Formula, Case, Theory, Remark, Minimum Mo–F bond length [Å], Longest Mo-F bond distance [Å], Length of the Mo-O bond to the substrate [Å], "Height along the surface normal, measured from the adsorbate-free slab's topmost heavy atom [Å]"
OH-terminated β-Ga2O3(010) with 5.8 terminal and 5.8 bridging hydroxyls per nm², "Mo atom (bonded to 6 F, and to O of the surface) of intact adsorbed MoF6, coverage 0.73 per nm²", r²SCAN+rVV10, "at best metastable, as a reacted form is lower; a bond of the surface opens", 1.83, 2.10, 1.81, 0.1